Computed values

Task: estimate the rev-vdW-DF2 result for 3R-niobium disulfide.
Answer: DOS within ~0.4 eV of E<sub>F</sub> 0.717 states/eV per atom

Q: What does DFT-PBEsol give for a neutral B interstitial in hcp Cu (P63/mmc) (36-atom cell)?
A: The DOS within ~0.4 eV of E<sub>F</sub> is 0.316 states/eV per atom.

Task: estimate the revTPSS result for an antimony substitutional on selenium in WTaS<sub>3</sub>Se (P3m1) (1 out of 4) (remark: doubtful).
Answer: DOS within ~0.4 eV of E<sub>F</sub> 0.492 states/eV per atom

Q: What does DFT (r2SCAN) give for neutral sulfur on the titanium site in 1T-titanium disulfide (P-3m1) (27-atom supercell) (remark: doubtful: the average over energy may be far from the value at the Fermi level itself, and can even change the other way)?
A: The DOS within ~0.4 eV of E<sub>F</sub> is 0.098 states/eV per atom.

Q: What does DFT-PBEsol give for a neutral H interstitial in Au3Cu3Sn2 (Amm2) (32-atom cell)?
A: The DOS within ~0.4 eV of E<sub>F</sub> is 0.267 states/eV per atom.

Task: estimate the rSCAN result for CuMg (Pm-3m).
Answer: DOS within ~0.4 eV of E<sub>F</sub> 0.276 states/eV per atom

Q: What does DFT-PBEsol give for θ-tantalum nitride (P-6m2)?
A: The DOS within ~0.4 eV of E<sub>F</sub> is 0.064 states/eV per atom.

Task: estimate the DFT-PBEsol result for a neutral nitrogen vacancy in ZrHfCN (P4/mmm) (32-atom supercell).
Answer: DOS within ~0.4 eV of E<sub>F</sub> 0.231 states/eV per atom

Task: estimate the revPBE result for W substituting for Ti in ZrTiPb2 (Pmma) (25% W).
Answer: DOS within ~0.4 eV of E<sub>F</sub> 0.667 states/eV per atom

Q: What does WC give for a phosphorus substitutional on germanium (next to 3 Si and 1 Sn) in SnSi<sub>2</sub>Ge<sub>3</sub> (P3m1) (16.7% P doping) (remark: doubtful: the average over energy may be far from the value at the Fermi level itself, and can even change the other way)?
A: The DOS within ~0.4 eV of E<sub>F</sub> is 0.174 states/eV per atom.

Task: estimate the DFT-PBE result for W substituting for Nb (next to 3 C and 3 N) in Ti3Nb2C2N3 (R3m) (16.7% W).
Answer: DOS within ~0.4 eV of E<sub>F</sub> 0.377 states/eV per atom

Q: What does WC give for RuZrSr<sub>2</sub>O<sub>6</sub> (P4/mmm)?
A: The DOS within ~0.4 eV of E<sub>F</sub> is 0.337 states/eV per atom, the degree of spin polarisation around E<sub>F</sub> is -15.03 % and the largest atomic spin magnetic moment is 0.938 μ_B.

Q: What does DFT (r2SCAN) give for GaAlNAs (P3m1)?
A: The DOS within ~0.4 eV of E<sub>F</sub> is 0.103 states/eV per atom.

Q: What does revPBE+D3(BJ) give for a neutral Sb vacancy (next to 2 Al and 2 B) in InBAl2Sb4 (Pmm2) (32-atom cell)?
A: The DOS within ~0.4 eV of E<sub>F</sub> is 0.161 states/eV per atom.

Task: estimate the PBE+SOC result for a neutral I vacancy in Hg2AsI (R3m) (28-atom cell).
Answer: DOS within ~0.4 eV of E<sub>F</sub> 0.193 states/eV per atom

Task: estimate the DFT (r2SCAN) result for potarite (PdHg) (P4/mmm).
Answer: DOS within ~0.4 eV of E<sub>F</sub> 0.287 states/eV per atom

Q: What does DFT (LDA) give for a lithium substitutional on nickel (9-fold site) in AlNiY (P31m) (1 out of 9)?
A: The DOS within ~0.4 eV of E<sub>F</sub> is 0.742 states/eV per atom.

Q: What does DFT (r2SCAN) give for a neutral thorium vacancy in GaIrTh (P31m) (27-atom supercell)?
A: The DOS within ~0.4 eV of E<sub>F</sub> is 0.645 states/eV per atom.

Task: estimate the DFT-PBE result for P substituting for C (site 2 of 2) in TaNbC (Cm) (16.7% P).
Answer: DOS within ~0.4 eV of E<sub>F</sub> 0.407 states/eV per atom

Task: estimate the DFT (r2SCAN) result for neutral nitrogen at an interstitial site in W<sub>2</sub>Ta<sub>2</sub>GeSi<sub>7</sub> (Cm) (36-atom supercell).
Answer: DOS within ~0.4 eV of E<sub>F</sub> 0.239 states/eV per atom

Q: What does DFT-PBE give for a neutral Zr vacancy in ZrTa2C3 (Pmmn) (24-atom cell)?
A: The DOS within ~0.4 eV of E<sub>F</sub> is 0.282 states/eV per atom.

Task: estimate the DFT (r2SCAN) result for Mn substituting for Cr in Cr3Ga (Pm-3n) (1 in 24) (remark: doubtful).
Answer: DOS within ~0.4 eV of E<sub>F</sub> 0.657 states/eV per atom

Task: estimate the DFT (LDA) result for a lead substitutional on arsenic (next to 6 Hf and 3 Ru) in Ru<sub>2</sub>Hf<sub>2</sub>AsP (P-6) (1 out of 6).
Answer: DOS within ~0.4 eV of E<sub>F</sub> 0.495 states/eV per atom

Q: What does DFT-PBE give for ZrHf<sub>3</sub>CN<sub>3</sub> (Amm2)?
A: The DOS within ~0.4 eV of E<sub>F</sub> is 0.271 states/eV per atom and the Hf<sub>4</sub>CN<sub>3</sub>–Zr<sub>4</sub>CN<sub>3</sub> mixing energy (Cmmm endmembers as reference) is -5.626 meV/atom.

Q: What does DFT-PBE give for In substituting for Pb in SiPb (P63mc) (1 in 18)?
A: The DOS within ~0.4 eV of E<sub>F</sub> is 0.143 states/eV per atom.

Task: estimate the LAK result for Cd substituting for Pd (site 1 of 3) in α-MgPd3 (I4/mmm) (4.17% Cd) (remark: doubtful).
Answer: DOS within ~0.4 eV of E<sub>F</sub> 0.544 states/eV per atom

Q: What does DFT (r2SCAN) give for a zinc substitutional on gallium in Al<sub>3</sub>Ga<sub>2</sub> (C2/m) (1 out of 16) (remark: doubtful)?
A: The DOS within ~0.4 eV of E<sub>F</sub> is 0.344 states/eV per atom.

Q: What does LAK give for an antimony substitutional on tantalum in Nb<sub>2</sub>Ta<sub>4</sub>N<sub>3</sub> (C2/m) (25% Sb doping)?
A: The DOS within ~0.4 eV of E<sub>F</sub> is 0.293 states/eV per atom.

Q: What does DFT (r2SCAN) give for Ti<sub>3</sub>Zr<sub>2</sub>N<sub>5</sub> (I4/mmm)?
A: The DOS within ~0.4 eV of E<sub>F</sub> is 0.393 states/eV per atom.

Task: estimate the DFT-PBEsol result for neutral lithium on the palladium site in Pd<sub>2</sub>LiSb (Fm-3m) (32-atom supercell).
Answer: DOS within ~0.4 eV of E<sub>F</sub> 0.428 states/eV per atom

Task: estimate the DFT-PBE result for Ti<sub>3</sub>TaSi<sub>4</sub> (Pmmm).
Answer: DOS within ~0.4 eV of E<sub>F</sub> 0.581 states/eV per atom

Q: What does DFT-PBE give for a neutral C vacancy in Si3CGe2 (Cm) (30-atom cell)?
A: The DOS within ~0.4 eV of E<sub>F</sub> is 0.166 states/eV per atom.